DFT results

PET-OMat-S (machine-learned potential) predicts that B₃N₂As (C2/m, no. 12) (remark: doubtful: it includes the strain energy of another functional's geometry) has a formation energy of -0.4 eV/atom.
Experimentally, unstrained TiO2 (anatase, I41/amd) has a hole mass of 0.8 m_e (298 K). mBJ predicts that α-PbO2-type TiO₂ (-1.5% biaxial strain in the (010) plane) has a hole mass (harmonic mean over directions) of 1.481 m_e.
DFT (PBE) gives a sheet of NbWS2Se2 (+1.5% biaxial strain in its plane) a density of states within about 0.2 eV of the Fermi level of 0.487 states/eV per atom.
DFT-LDA predicts that CuSi₂ (I4/mcm, no. 140) has a density of states within about 0.2 eV of the Fermi level of 0.412 states/eV per atom.
DFT (r2SCAN) predicts that As (Pm-3m) has a density of states within about 0.2 eV of the Fermi level of 0.399 states/eV per atom.
DFT (PBE) gives PbGeC₂ (P4̄m2, no. 115) (+1% uniaxial strain along [110]) a volume of 16 Å³/atom.
DFT (PBE) predicts that AuC6 (P6/mmm) (at 9 GPa) has a density of states within about 0.2 eV of the Fermi level of 0.140 states/eV per atom.
hybrid DFT (HSE06) gives a freestanding sheet of BiSbTa₂O₄S₄ (remark: doubtful) an electron affinity of 3.7 eV.
hybrid DFT (HSE06) gives NaBaTiNbO₆ (F4̄3m, no. 216) a theoretical smallest direct gap of 3.039 eV.
DFT (r2SCAN) predicts that CaMnSiO₄ (Pnma, no. 62) has a theoretical gap between filled and empty bands at the mesh's k-points, which can be wider than the band gap (0 if under 0.1 eV) of 2.71 eV.
DFT (r2SCAN) gives Ba₂TiSnO₆ (P4/mmm, no. 123) (-1% uniaxial strain along [001]) a mean transverse strain of 0.255 %.
DFT (PBE) gives Mn₃ZnN (Pm3̄m, no. 221) (remark: not the ground state; doubtful) a density of 7.492 g/cm³.